We ran revTPSS on Sb substituting for Ge in Li4GeO4 (space group Cmcm) (1 in 4) and found that its net spin magnetic moment per cell is 1 μ_B and its maximum atom-resolved spin moment is 0.200 μ_B.
When substitutional indium on the silicon site (In$_{Si}$) in β-silicon nitride (site fraction 1/12) is calculated with PBE+D3 (remark: doubtful: the moment doesn't fit the electron count, so bands are partly filled on this k-mesh), the net spin magnetic moment per cell is 0.667 μ_B and the maximum atom-resolved spin moment is 0.163 μ_B.
We ran DFT-PBE on substitutional indium on the germanium site (In$_{Ge}$) in rhombohedral Mg$_{2}$GeSiO$_{6}$ (space group R3) (site fraction 1/4) and found that its net spin magnetic moment per cell is 1 μ_B and its maximum atom-resolved spin moment is 0.094 μ_B.
When substitutional mercury on the indium site (Hg$_{In}$) in orthorhombic MgInAlO$_{4}$ (space group Imma) (site fraction 1/4) is calculated with DFT-PBEsol (remark: doubtful: the moment doesn't fit the electron count, so bands are partly filled on this k-mesh), the net spin magnetic moment per cell is 0.875 μ_B and the maximum atom-resolved spin moment is 0.157 μ_B.
When a neutral Al vacancy in LiAlO2 (space group P41212) (32-atom cell) is calculated with DFT-r2SCAN, the net spin magnetic moment per cell is 3 μ_B and the maximum atom-resolved spin moment is 0.583 μ_B.
When a neutral selenium vacancy defect (Vac$_{Se}$) (7-fold site) in hexagonal K$_{6}$MnSe$_{4}$ (space group P6$_{3}$mc) (simulation box of 44 atoms) is calculated with DFT-PBEsol, the net spin magnetic moment per cell is 20 μ_B and the maximum atom-resolved spin moment is 4.149 μ_B.
We ran r2SCAN+D3(BJ) on substitutional mercury on the gallium site (Hg$_{Ga}$) (site 1 of 4) in trigonal In$_{3}$Ga$_{4}$AlSe$_{8}$ (space group P3m1) (x_Hg = 25%) (remark: doubtful) and found that its net spin magnetic moment per cell is 0.156 μ_B and its maximum atom-resolved spin moment is 0.073 μ_B.
We ran DFT-PBE on a neutral C vacancy in CoCO3 (space group R-3c) (40-atom cell) (remark: doubtful: the moment doesn't fit the electron count, so bands are partly filled on this k-mesh) and found that its net spin magnetic moment per cell is 1.89 μ_B and its maximum atom-resolved spin moment is 2.483 μ_B.
We ran DFT-PBE on S substituting for Br in K2BrI (space group P4/mmm) (1 in 8) and found that its net spin magnetic moment per cell is 1 μ_B and its maximum atom-resolved spin moment is 0.398 μ_B.
When substitutional selenium on the arsenic site (Se$_{As}$) in zinc-blende aluminum arsenide (site fraction 1/16) is calculated with PBEsol+D3 (remark: doubtful), the net spin magnetic moment per cell is 0.000 μ_B and the maximum atom-resolved spin moment is 0.000 μ_B.
When substitutional nitrogen on the oxygen site (N$_{O}$) (5-fold site) in monoclinic sodium orthoantimonate (space group P2/c) (x_N = 6.25%) is calculated with PBE+D3, the net spin magnetic moment per cell is 1 μ_B and the maximum atom-resolved spin moment is 0.641 μ_B.
We ran DFT-PBEsol on a neutral oxygen vacancy defect (Vac$_{O}$) (site 2 of 3) in orthorhombic ordered Ba$_{0.2}$Sr$_{0.8}$O (space group Immm) (simulation box of 30 atoms) (remark: doubtful: the moment doesn't fit the electron count, so bands are partly filled on this k-mesh) and found that its net spin magnetic moment per cell is 0.667 μ_B and its maximum atom-resolved spin moment is 0.019 μ_B.